| Formula | System | Functional | Remark | Net spin on all the Cu atoms [electrons] | Net spin on all the Hf atoms [electrons] | Net spin on all the In atoms [electrons] | Net spin on all the O atoms [electrons] |
|---|---|---|---|---|---|---|---|
| monoclinic HfO2 | complex formed by an indium substitutional on hafnium and the copper interstitial (In_Hf–Cu_i), charge state -1, total spin 1/2, approximate point group C1 | HSE06 | this charge is never the stable one | 0.26 | 0.37 | 0.00 | 0.36 |